Computed values

Formula  Symmetry  Case  Functional  Remark  Result
clean W(110) surface  -  reaction HfCp(NMe2)3 → C11H22HfN3* + H* (by C-H scission; HfCp(NMe2)3 = (cyclopentadienyl)tris(dimethylamido)hafnium) at a full inhibitor layer of benzenethiol (bound by PhSH → C6H5* + S* + ½ H2; 2.0 per nm²), less one molecule per cell,, 1.48 nm² cell, gas at 10 Pa  transition-state theory on rev-vdW-DF2//r²SCAN+rVV10  not checked against measurements; assumes that the H is carried off; with estimated vibrations  lg(r_net / s⁻¹) per site, competing pathways excluded, T = 150 °C 3.5; lg(r_net / s⁻¹) per site, competing pathways excluded, T = 250 °C 1.6; lg(r_net / s⁻¹) per site, competing pathways excluded, T = 350 °C 0.2
amorphous Al2O3 on amorphous InGaZnO4  -  O atom (bonded to 3 Al at 1.78 to 1.84 Å; 2.4 Å from the defect's centre; 5.3 Å into the amorphous Al2O3 from the interface) at an O vacancy (charge 0; 5.1 Å into the amorphous Al2O3 from the interface) in a stack  PBEsol ΔSCF on HSE06 geometries  atoms' shifts narrowly missed their lab check; one small model of the interface  O 1s CLS vs. the same atom with the defect absent 0.01 eV; ΔEB^initial(O 1s) vs. the same atom without the defect 0.39 eV; O 1s chemical shift due to final-state effects, relative to the same atom in the defect-free system -0.38 eV
bare C54-TiSi2(001)  -  reaction MoCl5 → MoCl4* + Cl* at a full inhibitor layer of (dimethylamino)trimethylsilane (bound by SiMe3(NMe2) → SiC3H9* + C2H6N*; 1.3 per nm²), 1.57 nm² cell  rev-vdW-DF2//r²SCAN+rVV10  not checked against measurements; other bonds change too; the slab has a lower form  reaction energy from the separated reactants to the adsorbed products -5.84 eV
indium arsenide (InAs)  F-43m  (112) antiphase boundary, after sliding sideways from the ideal structure, mean of two inequivalent boundaries  HSE06 on r²SCAN geometries  not checked against measurements; the cell has little or no gap; the two boundaries charge each other, so it depends on their spacing  planar fault energy 620 mJ/m²
amorphous Ru65Al35  -  melt-quenched  PBEsol  a learned potential made the glass  D(EF) 0.84 states/(eV atom)
the gas-phase protolysis MoF6 + HCOOH → Mo(HCOO)F5 + HF  -  -  PBE0-D3(BJ)//ωB97X-D3(BJ) (ωB97X-V for some structures)  the same calculation in ωB97M-V missed its lab check on activation energies  H(TS) − H(separated reactants) at 298 K on the singlet (S = 0) surface 40.9 kJ/mol
Pt6 cluster adsorbed on monolayer WS2  -  unreacted with the surface  PBEsol  the same calculation in r2SCAN+rVV10 missed its lab check; the program warned about an electronic state  energy of the heaped or upright form less the flat-lying form -1.28 eV
m-phase HfO2(010) film between TiN(001) contacts with 3.7 added oxygen atoms per square nanometer  -  O atom (bonded to 1 Ti at 1.93 Å and 2 Hf at 2.13 to 2.25 Å; 3.1 Å from the defect's centre; 2.1 Å into the monoclinic HfO2(010) from the electrode's outer plane) at O on N's site (in the electrode's outer plane) in a stack  PBEsol ΔSCF on r²SCAN geometries  atoms' shifts narrowly missed their lab check; one small model of the interface; the shift's zero is unsure by a few tenths of an eV  O 1s BE shift (zero at the mean line of defect-free monoclinic HfO2(010), 3–5.5 Å from the metal) -0.49 eV; initial-state O 1s binding-energy shift with respect to the mean peak position 3–5.5 Å from the metal in monoclinic HfO2(010) without the defect 0.13 eV; final-state term of ΔEB(O 1s) relative to the mean EB at 3–5.5 Å from the metal in defect-free monoclinic HfO2(010) -0.62 eV